Lu on CdSe(10-10) / r2SCAN with HSE06 band edges (remark: this method failed a lab check: a barrier's change between two contacts on one III–V crystal; this method failed a lab check: a barrier's change between two nitrides or other such compounds on Si or Ge) / n-type SBH: -0.458 eV / p-type SBH: 1.87 eV